Relaxed structures from a DFT study of CH2CH2OH adsorbed on Ru(0001) precovered with 1.9 (Cp) per nm²

They can include metastable forms and reference structures, such as a clean host or a free molecule. Learned potentials proposed many of the starting structures, and made any amorphous part.

A slab (C17H20ORu100), relaxed in rev-vdW-DF2 with the first 50 atoms held:
138
Lattice="13.5531 0 0 -6.7765 11.7373 0 0 0 22.5" pbc="T T F"
Ru 0 1.565 6
Ru 2.711 1.565 6
Ru 5.421 1.565 6
Ru 8.132 1.565 6
Ru 10.842 1.565 6
Ru -1.355 3.912 6
Ru 1.355 3.912 6
Ru 4.066 3.912 6
Ru 6.777 3.912 6
Ru 9.487 3.912 6
Ru -2.711 6.26 6
Ru 0 6.26 6
Ru 2.711 6.26 6
Ru 5.421 6.26 6
Ru 8.132 6.26 6
Ru -4.066 8.607 6
Ru -1.355 8.607 6
Ru 1.355 8.607 6
Ru 4.066 8.607 6
Ru 6.776 8.607 6
Ru -5.421 10.955 6
Ru -2.711 10.955 6
Ru 0 10.955 6
Ru 2.711 10.955 6
Ru 5.421 10.955 6
Ru 1.355 0.782 8.138
Ru 4.066 0.782 8.138
Ru 6.777 0.782 8.138
Ru 9.487 0.782 8.138
Ru 12.198 0.782 8.138
Ru 0 3.13 8.138
Ru 2.711 3.13 8.138
Ru 5.421 3.13 8.138
Ru 8.132 3.13 8.138
Ru 10.843 3.13 8.138
Ru -1.355 5.477 8.138
Ru 1.355 5.477 8.138
Ru 4.066 5.477 8.138
Ru 6.777 5.477 8.138
Ru 9.487 5.477 8.138
Ru -2.711 7.825 8.138
Ru 0 7.825 8.138
Ru 2.711 7.825 8.138
Ru 5.421 7.825 8.138
Ru 8.132 7.825 8.138
Ru -4.066 10.172 8.138
Ru -1.355 10.172 8.138
Ru 1.355 10.172 8.138
Ru 4.066 10.172 8.138
Ru 6.777 10.172 8.138
Ru -1.355 8.606 10.25
Ru -2.716 10.957 10.25
Ru 0.003 10.951 10.247
Ru 0.002 1.563 10.26
Ru 2.712 1.561 10.29
Ru 5.425 1.56 10.286
Ru 8.131 1.564 10.282
Ru 10.841 1.569 10.269
Ru -1.361 3.912 10.268
Ru 1.355 3.914 10.286
Ru 4.07 3.917 10.289
Ru 6.78 3.91 10.267
Ru 9.479 3.916 10.274
Ru -2.716 6.265 10.284
Ru -0.007 6.271 10.275
Ru 2.709 6.265 10.267
Ru 5.426 6.264 10.262
Ru 8.129 6.256 10.267
Ru -4.065 8.606 10.286
Ru 1.343 8.615 10.285
Ru 4.065 8.609 10.271
Ru 6.77 8.603 10.284
Ru -5.422 10.957 10.271
Ru 2.712 10.96 10.266
Ru 5.423 10.959 10.261
Ru 9.495 0.772 12.323
Ru 0.011 3.129 12.349
Ru 2.726 3.139 12.315
Ru 5.431 3.12 12.315
Ru 8.178 3.134 12.326
Ru 10.785 3.147 12.329
Ru -1.39 5.478 12.343
Ru 1.332 5.498 12.349
Ru 9.484 5.474 12.332
Ru -2.735 7.825 12.323
Ru 8.184 7.837 12.328
Ru 2.717 7.883 12.309
Ru -4.078 10.147 12.322
Ru -1.356 10.156 12.34
Ru 1.401 10.175 12.331
Ru 4.045 10.195 12.321
Ru 6.801 10.152 12.319
Ru 1.335 0.791 12.426
Ru 4.076 0.791 12.42
Ru 6.808 0.792 12.403
Ru 12.184 0.76 12.358
Ru 4.071 5.469 12.355
Ru 6.792 5.47 12.436
Ru 0.029 7.778 12.381
Ru 5.436 7.84 12.38
H 1.27 5.959 14.307
C 0.592 6.892 14.285
C -1.09 2.205 14.431
C 4.411 6.909 14.448
C 0.426 0.419 14.539
C 12.547 0.758 14.491
C 6.278 1.087 14.516
C 4.8 1.171 14.514
C 1.185 1.637 14.535
C 0.243 2.772 14.482
C 5.914 5.107 14.532
C 4.479 5.455 14.482
C 6.68 6.32 14.549
C 5.748 7.462 14.506
C -1.367 10.615 14.453
C -0.148 11.428 14.469
C -2.494 11.563 14.481
O -1.408 5.523 14.595
H 11.567 2.768 14.716
H -2.36 5.758 14.671
H 3.526 7.473 14.755
H 1.223 7.641 14.797
H 0.817 11.04 14.807
H 6.278 4.164 14.941
H -5.985 11.208 14.935
H -3.474 11.279 14.87
H 11.783 0.146 14.971
H 2.179 1.726 14.973
H 6.915 1.842 14.979
H 4.274 2.011 14.973
H 0.444 3.721 14.979
H 3.723 4.857 14.997
H 7.686 6.399 14.96
H 5.967 8.412 14.998
H -1.419 9.674 15.008
C -0.588 6.575 15.187
H -1.207 7.475 15.332
H -0.271 6.197 16.177

A slab (C17H20ORu100), relaxed in rev-vdW-DF2 with the first 50 atoms held:
138
Lattice="13.5531 0 0 -6.7765 11.7373 0 0 0 22.5" pbc="T T F"
Ru 0 1.565 6
Ru 2.711 1.565 6
Ru 5.421 1.565 6
Ru 8.132 1.565 6
Ru 10.842 1.565 6
Ru -1.355 3.912 6
Ru 1.355 3.912 6
Ru 4.066 3.912 6
Ru 6.777 3.912 6
Ru 9.487 3.912 6
Ru -2.711 6.26 6
Ru 0 6.26 6
Ru 2.711 6.26 6
Ru 5.421 6.26 6
Ru 8.132 6.26 6
Ru -4.066 8.607 6
Ru -1.355 8.607 6
Ru 1.355 8.607 6
Ru 4.066 8.607 6
Ru 6.776 8.607 6
Ru -5.421 10.955 6
Ru -2.711 10.955 6
Ru 0 10.955 6
Ru 2.711 10.955 6
Ru 5.421 10.955 6
Ru 1.355 0.782 8.138
Ru 4.066 0.782 8.138
Ru 6.777 0.782 8.138
Ru 9.487 0.782 8.138
Ru 12.198 0.782 8.138
Ru 0 3.13 8.138
Ru 2.711 3.13 8.138
Ru 5.421 3.13 8.138
Ru 8.132 3.13 8.138
Ru 10.843 3.13 8.138
Ru -1.355 5.477 8.138
Ru 1.355 5.477 8.138
Ru 4.066 5.477 8.138
Ru 6.777 5.477 8.138
Ru 9.487 5.477 8.138
Ru -2.711 7.825 8.138
Ru 0 7.825 8.138
Ru 2.711 7.825 8.138
Ru 5.421 7.825 8.138
Ru 8.132 7.825 8.138
Ru -4.066 10.172 8.138
Ru -1.355 10.172 8.138
Ru 1.355 10.172 8.138
Ru 4.066 10.172 8.138
Ru 6.777 10.172 8.138
Ru 0.004 10.949 10.24
Ru -0.007 1.565 10.277
Ru 2.71 1.563 10.285
Ru 5.418 1.565 10.283
Ru 8.135 1.565 10.284
Ru 10.848 1.57 10.261
Ru -1.36 3.91 10.273
Ru 1.356 3.919 10.288
Ru 4.067 3.918 10.274
Ru 6.775 3.919 10.287
Ru 9.487 3.916 10.263
Ru -2.715 6.254 10.277
Ru -0.002 6.267 10.289
Ru 2.701 6.263 10.258
Ru 5.423 6.26 10.262
Ru 8.136 6.257 10.266
Ru -4.062 8.61 10.288
Ru -1.353 8.606 10.259
Ru 1.35 8.611 10.278
Ru 4.068 8.601 10.286
Ru 6.776 8.603 10.27
Ru 5.425 10.945 10.251
Ru -5.426 10.957 10.267
Ru -2.711 10.957 10.258
Ru 2.716 10.956 10.277
Ru 1.349 0.784 12.325
Ru 9.489 0.791 12.346
Ru 0.038 3.137 12.318
Ru 2.679 3.133 12.325
Ru 5.419 3.124 12.314
Ru 8.139 3.17 12.313
Ru 1.352 5.448 12.329
Ru 9.484 5.49 12.332
Ru -2.742 7.823 12.318
Ru 5.431 7.843 12.348
Ru 8.183 7.83 12.33
Ru 2.69 7.852 12.318
Ru -4.102 10.168 12.325
Ru -1.363 10.169 12.344
Ru 1.381 10.155 12.322
Ru 4.068 10.155 12.33
Ru 6.823 10.172 12.323
Ru 4.044 0.8 12.433
Ru 6.78 0.793 12.379
Ru 12.224 0.757 12.372
Ru 10.838 3.124 12.435
Ru -1.363 5.485 12.351
Ru 4.051 5.471 12.407
Ru 6.79 5.474 12.429
Ru 0.013 7.795 12.383
C 11.045 0.279 14.438
C -0.245 11.362 14.429
C 6.264 1.046 14.486
C 9.802 1.046 14.468
C 4.791 1.204 14.52
C 12.17 1.178 14.506
C 10.197 2.466 14.537
C 11.631 2.547 14.538
C 4.625 5.255 14.536
C 4.239 6.641 14.479
C 6.584 6.564 14.513
C 0.14 7.444 14.513
C 5.44 7.48 14.472
C -1.506 10.621 14.455
C -2.577 11.632 14.509
C 6.105 5.209 14.552
H -2.455 5.536 14.634
O -1.476 5.639 14.604
H 4.319 10.963 14.74
H 0.951 6.736 14.778
H 3.268 7.013 14.816
H 0.697 10.909 14.756
H -1.355 3.389 14.934
H 7.571 6.872 14.86
H -1.985 7.642 14.924
H -3.567 11.411 14.91
H 8.939 0.676 15.026
H -0.423 0.914 14.952
H 6.933 1.757 14.975
H 4.302 2.074 14.962
H 9.546 3.232 14.961
H 6.661 4.39 15.011
H 4.005 4.487 14.999
H 0.418 8.413 14.962
H 5.468 8.441 14.992
H -1.594 9.688 15.013
C -1.14 6.958 15.142
H -1.059 6.83 16.24

A slab (C17H20ORu100), relaxed in rev-vdW-DF2 with the first 50 atoms held:
138
Lattice="13.5531 0 0 -6.7765 11.7373 0 0 0 22.5" pbc="T T F"
Ru 0 1.565 6
Ru 2.711 1.565 6
Ru 5.421 1.565 6
Ru 8.132 1.565 6
Ru 10.842 1.565 6
Ru -1.355 3.912 6
Ru 1.355 3.912 6
Ru 4.066 3.912 6
Ru 6.777 3.912 6
Ru 9.487 3.912 6
Ru -2.711 6.26 6
Ru 0 6.26 6
Ru 2.711 6.26 6
Ru 5.421 6.26 6
Ru 8.132 6.26 6
Ru -4.066 8.607 6
Ru -1.355 8.607 6
Ru 1.355 8.607 6
Ru 4.066 8.607 6
Ru 6.776 8.607 6
Ru -5.421 10.955 6
Ru -2.711 10.955 6
Ru 0 10.955 6
Ru 2.711 10.955 6
Ru 5.421 10.955 6
Ru 1.355 0.782 8.138
Ru 4.066 0.782 8.138
Ru 6.777 0.782 8.138
Ru 9.487 0.782 8.138
Ru 12.198 0.782 8.138
Ru 0 3.13 8.138
Ru 2.711 3.13 8.138
Ru 5.421 3.13 8.138
Ru 8.132 3.13 8.138
Ru 10.843 3.13 8.138
Ru -1.355 5.477 8.138
Ru 1.355 5.477 8.138
Ru 4.066 5.477 8.138
Ru 6.777 5.477 8.138
Ru 9.487 5.477 8.138
Ru -2.711 7.825 8.138
Ru 0 7.825 8.138
Ru 2.711 7.825 8.138
Ru 5.421 7.825 8.138
Ru 8.132 7.825 8.138
Ru -4.066 10.172 8.138
Ru -1.355 10.172 8.138
Ru 1.355 10.172 8.138
Ru 4.066 10.172 8.138
Ru 6.777 10.172 8.138
Ru 2.706 6.262 10.25
Ru 0.003 10.955 10.237
Ru -0.004 1.555 10.276
Ru 2.707 1.563 10.284
Ru 5.417 1.561 10.281
Ru 8.127 1.57 10.279
Ru 10.852 1.568 10.26
Ru -1.365 3.91 10.27
Ru 1.361 3.921 10.28
Ru 4.065 3.919 10.273
Ru 6.776 3.912 10.279
Ru 9.476 3.919 10.258
Ru -2.72 6.257 10.286
Ru 0.01 6.255 10.283
Ru 5.424 6.264 10.262
Ru 8.13 6.256 10.277
Ru -4.061 8.605 10.288
Ru -1.362 8.607 10.276
Ru 1.357 8.605 10.287
Ru 4.063 8.608 10.274
Ru 6.77 8.601 10.277
Ru -5.429 10.956 10.27
Ru -2.712 10.955 10.26
Ru 2.717 10.963 10.278
Ru 5.425 10.953 10.254
Ru 1.346 0.777 12.33
Ru 9.496 0.774 12.346
Ru 0.042 3.09 12.3
Ru 2.685 3.123 12.324
Ru 5.43 3.124 12.314
Ru 8.131 3.163 12.323
Ru -1.347 5.496 12.348
Ru 9.488 5.498 12.339
Ru -2.74 7.809 12.33
Ru -0.005 7.838 12.344
Ru 8.172 7.836 12.325
Ru 2.691 7.86 12.329
Ru -4.101 10.165 12.326
Ru -1.37 10.174 12.35
Ru 1.396 10.155 12.318
Ru 4.07 10.155 12.32
Ru 6.803 10.177 12.326
Ru 4.034 0.8 12.434
Ru 6.765 0.785 12.365
Ru 12.211 0.765 12.446
Ru 10.847 3.142 12.374
Ru 1.293 5.469 12.393
Ru 4.046 5.465 12.359
Ru 6.785 5.468 12.435
Ru 5.44 7.837 12.377
H -0.98 5.316 14.239
C 0.178 5.382 14.259
C 9.791 2.189 14.43
H 1.157 8.221 14.418
C -0.359 11.152 14.432
C 11.308 0.403 14.535
C 9.873 0.739 14.474
C 6.273 0.86 14.481
C 4.819 1.131 14.526
C 12.066 1.622 14.549
C 11.123 2.758 14.494
C 5.901 5.076 14.536
C 4.464 5.411 14.488
C 4.383 6.859 14.453
C 5.715 7.429 14.502
C -1.665 10.522 14.473
C -2.655 11.613 14.521
C 6.658 6.295 14.55
O 0.267 7.835 14.634
H 8.898 2.751 14.726
H 3.491 7.419 14.747
H 0.55 10.629 14.744
H 0.44 4.427 14.755
H 6.271 4.132 14.939
H 4.897 11.197 14.945
H -3.661 11.476 14.919
H 9.125 0.132 14.987
H 6.991 1.487 15.015
H -0.487 1.706 14.975
H 4.403 2.044 14.958
H 11.317 3.702 15.005
H 3.705 4.796 14.978
H 7.663 6.385 14.963
H 5.925 8.378 14.999
H -1.824 9.557 14.956
C 0.461 6.518 15.231
H 1.491 6.445 15.614
H -0.231 6.498 16.091

A slab (C17H20ORu100), relaxed in rev-vdW-DF2 with the first 50 atoms held:
138
Lattice="13.5531 0 0 -6.7765 11.7373 0 0 0 22.5" pbc="T T F"
Ru 0 1.565 6
Ru 2.711 1.565 6
Ru 5.421 1.565 6
Ru 8.132 1.565 6
Ru 10.842 1.565 6
Ru -1.355 3.912 6
Ru 1.355 3.912 6
Ru 4.066 3.912 6
Ru 6.777 3.912 6
Ru 9.487 3.912 6
Ru -2.711 6.26 6
Ru 0 6.26 6
Ru 2.711 6.26 6
Ru 5.421 6.26 6
Ru 8.132 6.26 6
Ru -4.066 8.607 6
Ru -1.355 8.607 6
Ru 1.355 8.607 6
Ru 4.066 8.607 6
Ru 6.776 8.607 6
Ru -5.421 10.955 6
Ru -2.711 10.955 6
Ru 0 10.955 6
Ru 2.711 10.955 6
Ru 5.421 10.955 6
Ru 1.355 0.782 8.138
Ru 4.066 0.782 8.138
Ru 6.777 0.782 8.138
Ru 9.487 0.782 8.138
Ru 12.198 0.782 8.138
Ru 0 3.13 8.138
Ru 2.711 3.13 8.138
Ru 5.421 3.13 8.138
Ru 8.132 3.13 8.138
Ru 10.843 3.13 8.138
Ru -1.355 5.477 8.138
Ru 1.355 5.477 8.138
Ru 4.066 5.477 8.138
Ru 6.777 5.477 8.138
Ru 9.487 5.477 8.138
Ru -2.711 7.825 8.138
Ru 0 7.825 8.138
Ru 2.711 7.825 8.138
Ru 5.421 7.825 8.138
Ru 8.132 7.825 8.138
Ru -4.066 10.172 8.138
Ru -1.355 10.172 8.138
Ru 1.355 10.172 8.138
Ru 4.066 10.172 8.138
Ru 6.777 10.172 8.138
Ru 1.357 8.606 10.248
Ru -0.01 1.561 10.261
Ru 2.712 1.562 10.286
Ru 5.42 1.559 10.262
Ru 8.121 1.563 10.284
Ru 10.836 1.569 10.271
Ru -1.364 3.916 10.27
Ru 1.357 3.915 10.281
Ru 4.07 3.916 10.257
Ru 6.767 3.912 10.279
Ru 9.492 3.921 10.278
Ru -2.706 6.262 10.254
Ru -0.004 6.261 10.292
Ru 2.705 6.258 10.266
Ru 5.416 6.252 10.305
Ru 8.144 6.255 10.283
Ru -4.063 8.609 10.272
Ru -1.353 8.607 10.275
Ru 4.07 8.602 10.277
Ru 6.774 8.605 10.277
Ru -5.428 10.948 10.268
Ru -2.711 10.95 10.291
Ru -0.007 10.952 10.259
Ru 2.71 10.961 10.261
Ru 5.428 10.959 10.256
Ru 4.05 0.748 12.332
Ru 1.368 0.767 12.313
Ru 6.798 0.793 12.329
Ru 9.455 0.822 12.328
Ru -0.033 3.145 12.319
Ru 2.684 3.118 12.336
Ru 8.15 3.076 12.312
Ru 10.849 3.153 12.335
Ru -1.369 5.444 12.331
Ru 1.322 5.475 12.327
Ru 6.815 5.502 12.341
Ru -2.715 7.819 12.314
Ru 2.726 7.816 12.322
Ru 5.403 7.814 12.32
Ru -4.069 10.197 12.324
Ru 1.347 10.179 12.332
Ru 4.065 10.161 12.336
Ru 12.207 0.806 12.373
Ru 5.435 3.128 12.394
Ru 4.061 5.48 12.431
Ru 9.45 5.458 12.393
Ru 0.001 7.802 12.417
Ru 8.153 7.839 12.353
Ru -1.384 10.171 12.437
Ru 6.77 10.181 12.424
H 7.284 5.338 14.323
C 8.425 5.38 14.299
C 0.951 10.002 14.443
C 4.363 11.627 14.433
C 12.477 0.44 14.506
C 4.122 2.622 14.464
C 2.825 3.276 14.479
C 5.167 3.616 14.527
C 3.083 4.715 14.513
C -0.54 8.152 14.533
C 0.847 8.535 14.47
C -1.34 9.396 14.543
C 5.862 9.823 14.52
C 4.433 10.174 14.463
C -0.431 10.508 14.491
C 4.501 4.939 14.558
O 8.27 7.78 14.63
C 6.63 11.033 14.551
H 10.247 0.458 14.721
H -4.607 8.489 14.69
H 4.26 1.575 14.756
H 8.716 4.433 14.79
H 1.662 7.896 14.822
H 1.94 2.827 14.935
H 2.337 5.436 14.855
H 6.227 8.868 14.899
H -0.668 11.502 14.877
H 12.691 1.393 14.994
H 6.123 3.426 15.017
H 4.951 5.815 15.027
H -0.886 7.223 14.989
H -2.327 9.458 15.002
H 3.681 9.564 14.966
H 1.737 10.517 15.001
H -5.919 11.11 14.97
C 8.799 6.542 15.197
H -3.659 6.618 15.292
H 8.353 6.453 16.206
